rearranged configuration of clean monoclinic HfO$_2$(001) after HCl adsorption at 0.9 molecules/nm², in-plane supercell area: 1.05 nm2
functional: HSE06//r2SCAN+rVV10
vacuum level shift relative to the unmodified surface, referenced to the electrostatic potential deep in the slab: -0.30 eV

Si(100)-(2×1):Cl (one Cl on each dimer atom) with 3.4 Cl per nm² replaced by F, in-plane supercell area: 1.18 nm2
functional: r2SCAN+rVV10
remark: this method missed its lab check on level shifts
vacuum level shift relative to the unmodified surface, referenced to the electrostatic potential deep in the slab: 0.22 eV

initially bare α-quartz SiO2(0001), closed by siloxane bridges, after replacing 3.5 O per nm² by 2 Cl each, 1.44 nm² cell
functional: RPBE//r2SCAN+rVV10
remark: a rebuilt layer, which a real surface needn't reach
vacuum level shift relative to the unmodified surface, referenced to the electrostatic potential deep in the slab: 0.29 eV

initially bare anatase TiO2(101), after adsorbing 5.2 HBr per nm², 1.16 nm² cell
functional: r2SCAN+rVV10
vacuum level shift relative to the unmodified surface, referenced to the electrostatic potential deep in the slab: 0.84 eV

reorganized amorphous Si$_3$N$_4$ surface with NH$_2$ and NH terminations after HF adsorption to a coverage of 0.9 nm⁻², in-plane supercell area: 1.16 nm2
functional: r2SCAN+rVV10
remark: a rebuilt layer, which a real surface needn't reach; one patch of a glass that a learned potential made
vacuum level shift relative to the unmodified surface, referenced to the electrostatic potential deep in the slab: -0.18 eV

initially bare Si0.5Ge0.5(100), with buckled dimers (p(2×2)), after adsorbing 9.8 Br per nm², 1.23 nm² cell
functional: rev-vdW-DF2//r2SCAN+rVV10
remark: a rebuilt layer, which a real surface needn't reach; one random arrangement of the alloy; r2SCAN+rVV10 missed its lab check on level shifts
vacuum level shift relative to the unmodified surface, referenced to the electrostatic potential deep in the slab: 0.22 eV

OH-terminated a-Al$_2$O$_3$ (rearranged) after substitution of Br for 3.6 OH per nm², in-plane supercell area: 1.11 nm2
functional: rev-vdW-DF2//r2SCAN+rVV10
remark: a rebuilt layer, which a real surface needn't reach; one patch of a glass that a learned potential made
vacuum level shift relative to the unmodified surface, referenced to the electrostatic potential deep in the slab: 2.38 eV

initially bare amorphous InGaZnO4, after replacing 3.4 O per nm² by 2 Br each, 1.16 nm² cell
functional: HSE06//r2SCAN+rVV10
remark: a rebuilt layer, which a real surface needn't reach; one patch of a glass that a learned potential made
vacuum level shift relative to the unmodified surface, referenced to the electrostatic potential deep in the slab: 0.20 eV

initially bare Ge(100), with buckled dimers (p(2×2)), after adsorbing 9.4 N per nm², 1.28 nm² cell
functional: HSE06//r2SCAN+rVV10
remark: a rebuilt layer, which a real surface needn't reach; r2SCAN+rVV10 missed its lab check on level shifts
vacuum level shift relative to the unmodified surface, referenced to the electrostatic potential deep in the slab: -0.28 eV

initially bare C-type (bixbyite) Y$_2$O$_3$(111) after HF adsorption to a surface coverage of 4.6 per square nanometer, in-plane supercell area: 1.94 nm2
functional: r2SCAN+rVV10
remark: a rebuilt layer, which a real surface needn't reach
vacuum level shift relative to the unmodified surface, referenced to the electrostatic potential deep in the slab: -1.37 eV

AlN(10-10), with one OH on each top Al and one H on each top N, after adsorbing 1.1 HCl per nm², in-plane supercell area: 0.93 nm2
functional: rev-vdW-DF2//r2SCAN+rVV10
remark: the starting surface has a lower form
vacuum level shift relative to the unmodified surface, referenced to the electrostatic potential deep in the slab: 0.36 eV

hydroxylated bixbyite In2O3(111), with 3.4 bridging OH per nm², after replacing 3.4 OH per nm² by Cl, 1.78 nm² cell
functional: RPBE//r2SCAN+rVV10
vacuum level shift relative to the unmodified surface, referenced to the electrostatic potential deep in the slab: 1.66 eV